DFT (r2SCAN) gives a Zn atom (bonded to 3 O and 1 H; to 4 O without the defect; 1.59 Å from the defect) at an O vacancy holding one H (charge -1; as H on metal; the missing O was bonded to 1 In, 1 Ga and 2 Zn; nearest metals Zn at 1.6 Å, Ga at 1.7 Å, Zn at 2.0 Å, In at 2.6 Å and Zn at 3.2 Å) in amorphous multicomponent oxide with In, Ga and Zn cations in a mole ratio of 4:2:3 (remark: such values missed their lab check; a learned potential made the glass; it may ionize in a larger cell; metals trap two of the electrons, and in HSE06 such forms are almost never as stable as charge +1) a ⁶⁷Zn quadrupole coupling constant (C_Q) of 13.5 MHz and a quadrupolar asymmetry parameter ηQ of 0.55.

DFT (r2SCAN) predicts that a Zn atom (bonded to 4 O; 3.77 Å from the defect) at an O vacancy with one H 2.8 Å away (charge -1; as H on metal; the missing O was bonded to 3 Ga; the metals nearest to the vacant site are Ga at 1.5 Å, Ga at 1.6 Å, Ga at 2.5 Å, Zn at 3.3 Å and Zn at 3.7 Å) in a-GaZnO (Ga:Zn = 1:2) (remark: such values missed their lab check; a learned potential made the glass; metals trap two of the electrons, and in HSE06 such forms are almost never as stable as charge +1) has a ⁶⁷Zn quadrupole coupling constant (C_Q) of -14.0 MHz and a quadrupolar asymmetry parameter ηQ of 0.52.